First-principles data

wurtzite GaN [P63mc], Cu on Ga's site, charge 0, spin 1, about Cs symmetry, nucleus: Ga with 4 N at 1.94 to 1.95 Å, 3.23 Å from the atom with the most spin, mean of 2 alike
functional: DFT-HSE06
remark: the isotropic part lacks core polarization
Fermi contact term for ⁶⁹Ga: -25.0 MHz
anisotropic part (A∥ − a_iso)/2 of the ⁶⁹Ga hyperfine interaction: -0.61 MHz

a Si dangling bond (backed by two N and one O) near the interface of Si4O5N2 on Si(001), 1.9 Å into the amorphous Si4O5N2 from interface 1, total charge 0, reaction: Si• + HCl → Si-Cl + H
functional: HSE06 + transition-state theory with a kT/h prefactor
remark: one path at one site in one model; an end point may not be fully relaxed; not checked against measurements
log10 of the forward rate constant (s⁻¹) from the ZPE-corrected barrier at 125 °C: 3.5
log10 of the forward rate constant (s⁻¹) from the ZPE-corrected barrier at 400 °C: 7.6
decadic logarithm of the ZPVE-corrected rate constant of the reverse reaction in s⁻¹ at 125 °C: 5.9
decadic logarithm of the ZPVE-corrected rate constant of the reverse reaction in s⁻¹ at 400 °C: 9.0

bare Mo(110) substrate, ordered monolayer of the sulfonic acid C12H26O3S (R-SO3H → RSO3* + ½ H2, R = dodecyl), Γ = 4.09 molecules nm⁻², 2/cell
functional: rev-vdW-DF2
remark: not checked against measurements
reaction energy per molecule relative to the uncoated surface and gas-phase molecules (negative = favorable): -3.43 eV
energy change per unit area on reaction of the gas with the uncoated surface (negative if energy is released): -14.0 eV/nm²
WF of the uncoated surface: 4.84 eV

bare W(110), C atom (in CH3; bonded to 3 H, and to 3 W of the surface) of reacted SiMe2(NMe2)2 (split into C5H15N2Si (on W) and CH3 (on W)), coverage 0.88 per nm²
functional: r²SCAN on r²SCAN+rVV10 geometries
remark: other products may be lower
Bader atomic charge q(C) in the electronic ground state: -0.56 e
q_Bader(C) with the core hole (hole charge included): -1.29 e
ΔN_Bader of the adsorbate (core-hole state minus ground state, overestimates charge transfer): 0.63

loss of one H atom from adsorbed CH3O to the Co/Si-terminated CoSi2(110) surface, leaving HCHO* and H*
functional: r²SCAN+rVV10//rev-vdW-DF2
remark: not checked against measurements
energy change of the surface reaction, each species adsorbed on its own: 0.18 eV

the reaction CH3C(C)C(C)CHCHCC* + O* → CH2C(C)C(C)CHCHCC* + OH* on Ru(0001)
functional: r²SCAN+rVV10//rev-vdW-DF2
remark: the same calculation in rev-vdW-DF2 missed its lab check
activation barrier with respect to the separately adsorbed reactants: 1.35 eV

gas-phase reaction InCl(OiPr)2 → InCl(OiPr) + OiPr
functional: PBE0-D3(BJ)
In-L bond length in the reactant (L = leaving ligand, bound through O): 1.976 Å
overall Wiberg-Mayer bond order between the leaving ligand and the rest of the complex: 0.78
inverse compliance constant of the breaking bond: 287 N/m
q_Bader(leaving ligand) in the reactant: -0.59 e
electronic bond dissociation energy without fragment relaxation: 293 kJ/mol

elemental rhodium (Rh) [Fm-3m, no. 225], kink in the A-type step on the (111) surface, non-reconstructed (9 7 13) vicinal slab, 6.7 Å kink separation, 8.9 Å terrace width, mean for 10-coordinate rhodium atoms counting bonds up to 3.20 Å
functional: DFT-PBEsol
z − z_bulk (z along the outward normal of the vicinal surface): 0.04 Å
mean bond strain with respect to the bulk crystal: -0.1 %
centre of the occupied d band (εd − EF): -2.69 eV

(2×1) Si(100) with one fluorine atom chemisorbed on each atom of the surface dimers, etch step (*Si)2(*SiF)SiF + F2(g) → (*Si)2SiF2 + *SiF2 (F2 breaking the Si-Si dimer bond; biaxially strained by +2%), periodic slab with a lateral area of 1.23 nm²
functional: HSE06-D3(BJ)//r²SCAN+rVV10
remark: not checked against measurements
reaction energy from separated reactants to product: -8.34 eV

methylated amorphous SiO2 (a model of SiOCH), with 2.8 Si-CH3 and 1.4 OH per nm², reaction O-H* + Ru(EtCp)2 → O-Ru(EtCp)* + EtCpH (Ru(EtCp)2 = bis(ethylcyclopentadienyl)ruthenium) at a full inhibitor layer of octylphosphonic acid (bound by OctPO3H2 + OH* → PC8H18O3* + H2O; 0.7 per nm²), 1.45 nm² cell
functional: ωB97M-V//r²SCAN+rVV10
remark: not checked against measurements; one patch of a glass that a learned potential made; the slab may have a lower form
apparent activation energy relative to the separated reactants: 1.79 eV
activation energy Ea referenced to the adsorbed state: 2.82 eV
ΔE‡ shift of the TS level by the inhibitor (inhibited − uninhibited, best site on each): 0.34 eV
reaction energy before product desorption, relative to the separated reactants: 0.97 eV
net reaction energy with reactants and products at infinite separation: 2.32 eV

polar orthorhombic (Pca21) Hf0.5Zr0.5O2 with Gd on 6.25% of the cation sites and compensating vacancies on 1.56% of the O sites, clamped to the polar phase's (111) plane at 0% biaxial strain, in its own lowest orientation, one quasi-random Hf15Zr15Gd2O63 cell
functional: r²SCAN+rVV10
remark: not checked against measurements
ΔE relative to the polar Pca2_1 film: 0.0 meV per formula unit

atomic H adsorbed on bare tetragonal W2N(001), of the β-Mo2N type, areal density of adsorbates: 0.68 nm⁻²
functional: rev-vdW-DF2
remark: the same calculation in r2SCAN+rVV10 missed its lab check; the surface is metastable, as it has a lower form
adsorbate binding energy Eb (more negative = stronger binding): -3.02 eV
adsorption energy relative to ½ H2: -0.59 eV